Simulation summary

Within ωB97X-D3(BJ), gas-phase ligand exchange between Ti(CH3)Cl3 and AlH3 to form TiH(CH3)Cl2 and AlH2Cl is found to have a d(Ti–H) of the new bond in the first product of 1.68 angstrom, a MBO of the newly formed Ti–H bond in product 1 of 0.97, a first product's Hirshfeld charge on titanium of 0.47 e, a newly formed Al–Cl bond distance in product 2 of 2.10 angstrom, a Mayer bond order (MBO) of the newly formed Al–Cl bond in the second product of 1.18 and a Hirshfeld charge on Al in the second product of 0.52 e. gas-phase ligand exchange between TiI4 and AlH3 to form TiHI3 and AlH2I was studied in ωB97X-D3(BJ), where its d(Ti–H) of the new bond in the first product equals 1.65 angstrom, its MBO of the newly formed Ti–H bond in product 1 equals 0.97, its first product's Hirshfeld charge on titanium equals 0.24 e, its newly formed Al–I bond distance in product 2 equals 2.45 angstrom, its Mayer bond order (MBO) of the newly formed Al–I bond in the second product equals 1.20 and its Hirshfeld charge on Al in the second product equals 0.46 e. gaseous TiH4⁻ (doublet, anion of: titanium tetrahydride) was studied in ωB97X-D3(BJ), where its central atom–ligand distance d(Ti–H) equals 1.810 angstrom, its minimum H-Ti-H angle equals 103 deg and its largest H–Ti–H bond angle equals 113 deg. Within r2SCAN meta-GGA, the Ti-H pair (Ti on Mo's site and interstitial H) in Mo [No. 229] (108-atom host supercell) is found to have a pair separation r(Ti–H) for the most stable structure identified of 1.83 angstrom. gas-phase ligand exchange between TiI4 and Si2H6 to form TiHI3 and SiH3SiH2I was studied in ωB97X-D3(BJ), where its d(Ti–H) of the new bond in the first product equals 1.65 angstrom, its MBO of the newly formed Ti–H bond in product 1 equals 0.97, its first product's Hirshfeld charge on titanium equals 0.24 e, its newly formed Si–I bond distance in product 2 equals 2.43 angstrom, its Mayer bond order (MBO) of the newly formed Si–I bond in the second product equals 1.12 and its Hirshfeld atomic charge of silicon at the reaction centre in the second product equals 0.19 e. Within ωB97X-D3(BJ), the gas-phase ligand exchange TiBr4 + SiH(CH3)3 → TiHBr3 + SiBr(CH3)3 is found to have a d(Ti–H) of the new bond in the first product of 1.65 angstrom, a MBO of the newly formed Ti–H bond in product 1 of 0.97, a first product's Hirshfeld charge on titanium of 0.34 e, a newly formed Si–Br bond distance in product 2 of 2.24 angstrom, a Mayer bond order (MBO) of the newly formed Si–Br bond in the second product of 1.06 and a Hirshfeld charge on Si in the second product of 0.37 e. the gas-phase ligand exchange TiF4 + BH3 → TiHF3 + BH2F was studied in ωB97X-D3(BJ), where its d(Ti–H) of the new bond in the first product equals 1.67 angstrom, its MBO of the newly formed Ti–H bond in product 1 equals 0.97, its first product's Hirshfeld charge on titanium equals 0.75 e, its newly formed B–F bond distance in product 2 equals 1.32 angstrom, its Mayer bond order (MBO) of the newly formed B–F bond in the second product equals 1.21 and its Hirshfeld charge on B in the second product equals 0.26 e. gaseous TiHCl3 was studied in PBE0-D3(BJ), where its R(Ti-H), central atom-ligand equals 1.659 angstrom, its R(Ti-Cl), central atom-ligand equals 2.163 angstrom, its IAO net atomic charge on the central titanium atom equals 1.16 e and its QTAIM atomic charge q(Ti) at the central atom equals 1.99 e. gaseous TiH was studied in PBE0-D3(BJ), where its R(Ti-H), central atom-ligand equals 1.757 angstrom, its IAO net atomic charge on the central titanium atom equals 0.40 e and its QTAIM atomic charge q(Ti) at the central atom equals 0.58 e.